First-principles data

| Compound | Symmetry | System | Method | Remark | Result |
|---|---|---|---|---|---|
| LaMnNSi | P4/nmm | -2.4% uniaxial strain along [001] | HSE06 hybrid DFT | - | N(E) within ~0.2 eV of E_F 0.257 states/eV per atom; spin polarisation of the electronic states near the Fermi level 11.70 %; highest spin magnetic moment among all atomic sites 3.065 Bohr magnetons |
| intermetallic La2AgHg | Fm-3m | - | WC | doubtful | N(E) within ~0.2 eV of E_F 1.193 states/eV per atom |
| intermetallic Sr5Ag | P4/mmm | +1% biaxial strain in the (100) plane | DFT (PBEsol) | - | N(E) within ~0.2 eV of E_F 0.965 states/eV per atom; strain energy 1.205 meV atom⁻¹; average in-plane stress (σ_xx + σ_yy)/2 (tensile > 0) 0.406 GPa |
| strontium scandium oxide (SrScO3) | Pm-3m | - | DFT-LDA | - | N(E) within ~0.2 eV of E_F 0.928 states/eV per atom |
| Co2FeIr2MnPb2 | P-4m2 | - | BEEF-vdW | doubtful: the average over energy may be far from the value at the Fermi level itself, and can even change the other way | N(E) within ~0.2 eV of E_F 0.551 states/eV per atom; spin polarisation of the electronic states near the Fermi level -22.52 % |
| La3Si4Sn2 | C2/m | - | r2SCAN meta-GGA | - | N(E) within ~0.2 eV of E_F 0.528 states/eV per atom |
| Mg2Pt4B | Cmmm | at 12 GPa | DFT-LDA | - | N(E) within ~0.2 eV of E_F 0.289 states/eV per atom |
| intermetallic AuPdNiGa | Pmmm | - | r2SCAN meta-GGA | - | N(E) within ~0.2 eV of E_F 0.355 states/eV per atom; ⟨v_F⟩ 2.618 10⁵ m/s |
| intermetallic NbCu8 | I4/mmm | - | r2SCAN meta-GGA | - | N(E) within ~0.2 eV of E_F 0.638 states/eV per atom |
| Hf4Fe3Rh | P4/mmm | - | DFT (PBEsol) | - | N(E) within ~0.2 eV of E_F 0.587 states/eV per atom; VRH shear modulus G 67.91 GPa; Young's modulus (Voigt–Reuss–Hill average) 181.5 GPa; C11 283.8 GPa; C12 128.4 GPa; C13 140.5 GPa |
| intermetallic Y4Ir3Au | P4/mmm | at 6 GPa | DFT-LDA | doubtful | N(E) within ~0.2 eV of E_F 0.431 states/eV per atom |
| intermetallic TaZr4W5 | P4/mmm | on the lattice of TaNb4W5 | LAK | - | N(E) within ~0.2 eV of E_F 1.208 states/eV per atom |
| intermetallic MoRuCo | Amm2 | +1% biaxial strain in the (001) plane, other dimensions held | DFT (PBEsol) | - | N(E) within ~0.2 eV of E_F 1.035 states/eV per atom; strain energy 5.318 meV atom⁻¹; average in-plane stress (σ_xx + σ_yy)/2 (tensile > 0) 6.692 GPa |
| nickel silicide (NiSi) | Pmmn | +1.8% shear strain between [010] and [100] | DFT (PBEsol) | - | N(E) within ~0.2 eV of E_F 0.279 states/eV per atom; ⟨v_F⟩ 5.825 10⁵ m/s; strain energy 1.490 meV atom⁻¹; shear stress 2.342 GPa |
| intermetallic Ru2RhNiAl4 | P4mm | - | HSE06 hybrid DFT | doubtful | N(E) within ~0.2 eV of E_F 0.247 states/eV per atom |
| purple plague (Al2Au) | - | +1% uniaxial strain along [110] | HSE06 hybrid DFT | - | N(E) within ~0.2 eV of E_F 0.258 states/eV per atom; ⟨v_F⟩ 12.78 10⁵ m/s |
| intermetallic Hf4Cr2IrRh | P4/mmm | - | r2SCAN meta-GGA | - | N(E) within ~0.2 eV of E_F 0.508 states/eV per atom; spin polarisation of the electronic states near the Fermi level -61.56 %; highest spin magnetic moment among all atomic sites 1.899 Bohr magnetons |
| WTi2S2Te4 | P3m1 | on the lattice of WMo2S2Te4 | r2SCAN meta-GGA | - | N(E) within ~0.2 eV of E_F 0.642 states/eV per atom |
| intermetallic Sc3RuIr2Pb3 | P-62m | - | MS-PBEl | doubtful | N(E) within ~0.2 eV of E_F 0.468 states/eV per atom |
| CoNi2Pd | P4/mmm | -1% biaxial strain in the (001) plane | WC | - | N(E) within ~0.2 eV of E_F 1.048 states/eV per atom; ⟨v_F⟩ 3.318 10⁵ m/s; spin polarisation of the electronic states near the Fermi level -65.51 %; highest spin magnetic moment among all atomic sites 1.848 Bohr magnetons |
| tantalum sulfide (TaS2) | R-3m | +1.5% shear strain between [11-20] and [0001] | rev-vdW-DF2 | - | N(E) within ~0.2 eV of E_F 0.504 states/eV per atom; ⟨v_F⟩ 5.194 10⁵ m/s; strain energy 0.122 meV atom⁻¹; shear stress 0.124 GPa |
| intermetallic TiTaNiAl5 | P4/mmm | - | AM05+SOC | - | N(E) within ~0.2 eV of E_F 0.780 states/eV per atom; highest spin magnetic moment among all atomic sites 0.331 Bohr magnetons; maximum on-site orbital magnetic moment (absolute value) 0.007 Bohr magnetons |
| CaCu | P63/mmc | on the lattice of SrCu | HSEsol | - | N(E) within ~0.2 eV of E_F 0.483 states/eV per atom |
| intermetallic Fe2CoSn | F-43m | - | DFT (PBEsol) | - | N(E) within ~0.2 eV of E_F 0.705 states/eV per atom; ⟨v_F⟩ 3.324 10⁵ m/s; spin polarisation of the electronic states near the Fermi level -26.77 %; highest spin magnetic moment among all atomic sites 2.746 Bohr magnetons |
| intermetallic Co3Cu5 | P4/mmm | - | DFT-LDA | - | N(E) within ~0.2 eV of E_F 0.923 states/eV per atom; spin polarisation of the electronic states near the Fermi level -59.56 %; highest spin magnetic moment among all atomic sites 1.520 Bohr magnetons; magnetocrystalline anisotropy energy (positive for an easy axis) 0.090 meV atom⁻¹; magnetocrystalline anisotropy energy density (positive for an easy axis) 1.370 MJ/m³; μ_orb of the most magnetic element 0.067 Bohr magnetons |
| B2Hf3N | P-3m1 | +1.2% uniaxial strain along [0001] | DFT (PBEsol) | - | N(E) within ~0.2 eV of E_F 0.263 states/eV per atom; strain energy 1.673 meV atom⁻¹; uniaxial tensile stress (negative in compression) 3.414 GPa |
| intermetallic Zr2Ni3 | Cmce | - | OFR2 | - | N(E) within ~0.2 eV of E_F 1.072 states/eV per atom |
| SSe3Sn3Te2 | P3m1 | - | r2SCAN-L | - | N(E) within ~0.2 eV of E_F 0.214 states/eV per atom |
| RuRhFe2P4 | Pm | - | DFT (PBEsol) | - | N(E) within ~0.2 eV of E_F 0.445 states/eV per atom; spin polarisation of the electronic states near the Fermi level 7.35 %; highest spin magnetic moment among all atomic sites 0.148 Bohr magnetons |
| Pt2Si3 | P63/mmc | +1% biaxial strain in the (10-10) plane | MS1 | - | N(E) within ~0.2 eV of E_F 0.278 states/eV per atom; strain energy 2.606 meV atom⁻¹; average in-plane stress (σ_xx + σ_yy)/2 (tensile > 0) 2.651 GPa |
| zirconium mercury antimonide (ZrHg2Sb) | I-4m2 | -2.4% biaxial strain in the (001) plane, other dimensions held | r2SCAN meta-GGA | - | N(E) within ~0.2 eV of E_F 0.441 states/eV per atom; ⟨v_F⟩ 4.921 10⁵ m/s; strain energy 18.44 meV atom⁻¹; average in-plane stress (σ_xx + σ_yy)/2 (tensile > 0) -5.920 GPa |
| intermetallic TaNiCo4 | F-43m | - | DFT (PBEsol) | doubtful | N(E) within ~0.2 eV of E_F 1.730 states/eV per atom |